Calculated properties

compound & symmetry & system & theory & remark & result \\
\hline
titanium silicide (TiSi2) & Fddd, orthorhombic & random substitution of titanium by niobium, mean over directions with stationary atoms, defect-to-lattice-site ratio 11.9:100, or 36% of the titanium positions & PBEsol + Kubo-Greenwood & the extrapolation to zero broadening is over 20% unsure & residual resistivity 20.6 μΩ cm; residual resistivity per defect concentration 1.7 μΩ cm per % of sites \\
monoclinic HfO2(-111) hydroxylated to 2.3 bridged and 2.3 terminal OH groups/nm² & - & surface O atom (bonded to 3 Hf, and to Ti of the adsorbate; 1.2 Å below the adsorbate-free surface's top heavy atom) beside intact adsorbed Ti(OiPr)4, areal coverage of 0.57 per square nanometer & PBEsol ΔSCF on r2SCAN+rVV10 geometries & its lab check passed, but had no case like this & core-level O 1s binding energy (from the vacuum level of the adsorbate-free surface, calibrated to one measured line) 535.06 eV; core-level O 1s binding-energy shift (relative to the substrate's own line) -0.28 eV \\
gallium nitride (GaN) & - & substitutional Ce impurity at the Ga site (Ce_{Ga}), defects of charge +1 at 1×10²⁰ cm⁻³, no scattering by free electrons or holes, mean over crystal directions & HSE06 (partly with r2SCAN force constants) + T-matrix and Boltzmann transport & the same calculation in r2SCAN missed its lab check on dopants that give free carriers & lattice thermal conductivity at 300 K (with only the defect's mass change) 145 W/(m K) \\
amorphous ternary oxide containing indium and gallium in a mole ratio of 1 to 1 & - & Ga atom (bonded to 4 O; 3.76 Å from the defect) at an O vacancy (charge 0; the missing O was bonded to 3 In and 1 Ga; nearest metals Ga at 1.5 Å, In at 2.0 Å, In at 2.4 Å, In at 2.5 Å and Ga at 3.5 Å) & LAK on r2SCAN geometries & such values missed their lab check; a learned potential made the glass & quadrupole coupling C_Q of ⁷¹Ga 25.1 MHz \\
amorphous ternary oxide containing indium and zinc in a mole ratio of 5 to 1 & - & In atom (with a share of the trapped electrons; neighbours O at 2.16, 2.16, 2.19 and 2.33 Å; nearest metal In at 2.93 Å; 1.87 Å from the defect) at an O vacancy (charge 0; the missing O was bonded to 3 In; nearest metals In at 1.5 Å, In at 1.9 Å, In at 2.7 Å, In at 2.8 Å and Zn at 2.9 Å) & HSE06 on r2SCAN geometries & such values missed their lab check, which had only other elements; a learned potential made the glass & quadrupole coupling C_Q of ¹¹⁵In -187 MHz; field-gradient asymmetry η 0.66 \\
Zn_n cluster (n = 2) adsorbed on a 1T-phase SnS2 monolayer & - & prior to any reaction with the substrate & HSE06+D3(BJ)//r2SCAN+rVV10 & the same calculation in r2SCAN+rVV10 missed its lab check; the flat form isn't level & energy of the heaped or upright form less the flat-lying form -0.62 eV \\
gallium arsenide (GaAs) & - & Ga vacancy defect next to a substitutional Si impurity at the As site (Vac_{Ga}–Si_{As}), charge -2, C3v symmetry, local vibrational mode: the only one, 2-fold degenerate & r²SCAN & a nearby empty level may soften the modes too much & harmonic wavenumber 376 cm-1; harmonic wavenumber (64-site cell, one k-point) 377 cm-1; harmonic wavenumber (³⁰Si in place of ²⁸Si at the defect's Si) 366 cm-1 \\
a 6-atom Nb cluster on bare β-Si3N4(0001) & - & lowest form found, unreacted with the surface & r2SCAN+rVV10 & this method missed its lab check; an atom lies within the surface; the surface is metastable, as it has a lower form & energy per atom relative to the bulk metal 0.37 eV; binding energy per atom against free atoms (positive if bound) 6.39 eV; energy to split into adsorbed clusters of 4 and 2 atoms -1.43 eV; energy to split into adsorbed clusters of 3 and 3 atoms -0.71 eV \\
gaseous SiH3(iBu) & - & name: isobutylsilane & G0W0@ωB97X-D3(BJ)//ωB97X-D3(BJ) & - & binding energy of occupied level 1 (counted from the highest, with levels of like energy grouped) 10.9 eV; binding energy of occupied level 2 (counted from the highest, with levels of like energy grouped) 11.8 eV; binding energy of occupied level 3 (counted from the highest, with levels of like energy grouped) 12.2 eV; binding energy of occupied level 4 (counted from the highest, with levels of like energy grouped) 12.5 eV; binding energy of occupied level 5 (counted from the highest, with levels of like energy grouped) 12.8 eV; binding energy of occupied level 6 (counted from the highest, with levels of like energy grouped) 13.8 eV \\
Langmuir–Hinshelwood step Ir(CH2CHCH2)3* + O* → Ir(CH2CHCH2)2(CH2CCH2)* + OH* on the (111) surface of Ir precovered with 5.0 O per nm² & - & in-plane cell area 1.61 nm² & optB88-vdW//rev-vdW-DF2 & the same calculation in rev-vdW-DF2 missed its lab check on clean surfaces' barriers; the clean surface's cell may differ in width & energy of the transition state less that on the clean surface, both relative to the gas 0.06 eV \\
gaseous Cu(NEtMe) & - & name: (ethylmethylamido)copper & binary-encounter-Bethe (BEB) theory on G0W0 levels//ωB97X-D3(BJ) & not checked against measurements & peak total electron-impact ionization cross section 16.2 Å²; electron energy at the peak of the ionization cross section 82 eV \\
SiH4 adsorbed on Si-terminated MnP-type RhSi(011) (axes b < a < c) precovered with 12.6 Si per nm² & - & 1.58 nm² cell & rev-vdW-DF2 & this method missed its lab check on clean surfaces; the search may have missed a lower arrangement of the layer & adsorption energy (negative if bound) -0.26 eV \\
Si on As's site with added H near the interface of Al2O3 on As-terminated In0.5Ga0.5As(001) & - & depth 3.8 Å in the In0.5Ga0.5As, upper As-terminated (001) face against Al2O3, interface 1 & HSE & one site in one model; the passivant doesn't stay bonded at the defect; its depth differs with its charge & net spin moment (charge state -2) 0.00 μB \\
SnS-type monolayer SnGeS2 with Ge and S in the upper half and Sn and S in the lower half & - & coherent switching, fixed cell & r²SCAN & not checked against measurements & switching barrier 545.73 meV per 4-atom cell \\
Mo3Si & Pm-3n & Ca on Si's site, rich limits set by the pure elements or spontaneous vacancies, ignoring other compounds & optB86b-vdW on r2SCAN geometries & not checked against measurements & solution energy (Mo-rich, Ca from bulk Ca) 3.57 eV; solution energy (Si-rich, Ca from bulk Ca) 4.79 eV \\
B(CH3)3 + N2H4 → B(CH3)2(NHNH2) + CH4 TS (protolysis, gas phase) & - & S = 0 pathway & ωB97X-D3(BJ) & - & magnitude of the imaginary frequency 1470 cm-1; B-H distance (additional bond between the two reactants) 1.43 Å; B-H Mayer bond order (additional bond between the two reactants) 0.19; total Hirshfeld charge on the first reactant's atoms -0.11 e \\